When cubic CoSi2 (cobalt silicide) (Fm-3m) (CaF2 prototype, tensile axis ∥ [221], all other σij = 0) is calculated with DFT-r2SCAN, the transverse strain (along [1-10], at 12.5% tensile strain) is -2.4 %.

We ran DFT-r2SCAN on an ordered alloy formed by replacing 1 out of every 2 Al atoms with Sc in AlN (aluminum nitride) (P6_3mc) (B4 parent lattice, cell formula AlScN2, cell symmetry P3m1, total charge 0, complete (0001) planes of Sc, [0001] tensile test under uniaxial stress conditions) and found that its transverse strain (along [2-1-10], at 15% tensile strain) is -3.2 %, its transverse strain (along [2-1-10], at 17.5% tensile strain) is -3.3 %, its transverse strain (along [2-1-10], at 20% tensile strain) is -3.4 % and its transverse strain (along [2-1-10], at 22.5% tensile strain) is -3.3 %.

When an ordered alloy formed by replacing 1 out of every 32 Si atoms with C in Si (Fd-3m) (electrically neutral I-43m cell of Si31C, tensile test along [111], fully relaxed apart from the imposed strain) is calculated with DFT-r2SCAN (remark: past the peak, where the crystal may have given way), the transverse strain (perpendicular to the load and to [1-10], at 13.1% tensile strain) is -1.4 %.

When cubic Ir (Fm-3m) (uniaxial tension along [111] superimposed on a constant hydrostatic pressure of 4 GPa, other stress components relaxed, stress and strain relative to the hydrostatic state) is calculated with DFT-r2SCAN, the transverse strain (perpendicular to the load and to [1-10], at 1% tensile strain) is -0.2 %, the transverse strain (perpendicular to the load and to [1-10], at 2.5% tensile strain) is -0.5 %, the transverse strain (perpendicular to the load and to [1-10], at 5% tensile strain) is -0.9 % and the transverse strain (perpendicular to the load and to [1-10], at 7.5% tensile strain) is -1.2 %.

We ran DFT-r2SCAN on cubic intermetallic NiAl (Pm-3m) (relaxed [111] tensile loading at a fixed hydrostatic pressure of −2 GPa, stress and strain measured from equilibrium at that pressure) (remark: past the first instability in r2SCAN) and found that its transverse strain (along [1-10], at 12.5% tensile strain) is -2.3 %, its transverse strain (along [1-10], at 15% tensile strain) is -2.8 %, its transverse strain (along [1-10], at 17.5% tensile strain) is -3.3 %, its transverse strain (along [1-10], at 20% tensile strain) is -3.8 %, its transverse strain (along [1-10], at 22.5% tensile strain) is -4.2 % and its transverse strain (along [1-10], at 25% tensile strain) is -4.7 %.

When tetragonal MoSi2 (molybdenum silicide) (I4/mmm) (C11b structure, uniaxial tension along [100], all other stress components relaxed) is calculated with DFT-r2SCAN, the transverse strain (perpendicular to the load and to [010], at 1% tensile strain) is -0.1 %, the transverse strain (perpendicular to the load and to [010], at 2.5% tensile strain) is -0.3 %, the transverse strain (perpendicular to the load and to [010], at 5% tensile strain) is -0.6 %, the transverse strain (perpendicular to the load and to [010], at 7.5% tensile strain) is -0.9 %, the transverse strain (perpendicular to the load and to [010], at 10% tensile strain) is -1.1 % and the transverse strain (perpendicular to the load and to [010], at 12.5% tensile strain) is -1.4 %.